DFT results

Crystal; Symmetry; System; Theory; Result
NiCdF₆; R-3; uniaxial strain ε = +1% along [0001]; r²SCAN; "energy relative to the unstrained cell 0.135 meV/atom; uniaxial stress, positive in tension 0.543 GPa"
SnCd3Se4; I4/mmm; -2% biaxial strain in the (001) plane; PET-MAD-S 1.6 (machine-learned potential); "energy relative to the unstrained cell 7.433 meV/atom; mean in-plane stress, positive in tension -2.611 GPa"
cubic TiS2; Fd-3m; -2% biaxial strain in the (110) plane; PBEsol; "energy relative to the unstrained cell 5.936 meV/atom; mean in-plane stress, positive in tension -2.403 GPa"
InAlO₃; R3c; (10-10)-plane biaxial strain: -3%, cell clamped out of plane; MACE-MPA-0+D3(BJ) (machine-learned potential); "energy relative to the unstrained cell 23.78 meV/atom; mean in-plane stress, positive in tension -13.10 GPa"
ZnS; P3m1; (10-10)-plane biaxial strain: +1%; PET-OMAD-S (machine-learned potential); "energy relative to the unstrained cell 1.566 meV/atom; mean in-plane stress, positive in tension 1.308 GPa"
Ti₄RuCo₄Ni; P4/mmm; (001)-plane biaxial strain: -0.75%; PET-OMat-S (machine-learned potential); "energy relative to the unstrained cell 1.526 meV/atom; mean in-plane stress, positive in tension -2.524 GPa"
Zr2NiGeSi; C2/m; -2.4% biaxial strain in the (001) plane; SevenNet-l3i5 (machine-learned potential); "energy relative to the unstrained cell 15.53 meV/atom; mean in-plane stress, positive in tension -6.486 GPa"
Mg₂GeSiO₆; Cc; uniaxial strain ε = +2.4% along [001]; MACE-MPA-0 (machine-learned potential); "energy relative to the unstrained cell 3.205 meV/atom; uniaxial stress, positive in tension 3.670 GPa"